Calculated properties

[bond-order (force field)] ZnCdTe2 [#115], +3% uniaxial deformation along [110]: energy relative to the unstrained cell = 3.522 meV/atom, uniaxial stress, positive in tension = 1.258 GPa
[PET-OMAD-S (machine-learned potential)] Ta11W [#65], +3% (001) biaxial strain: energy relative to the unstrained cell = 12.85 meV/atom, mean in-plane stress, positive in tension = 4.291 GPa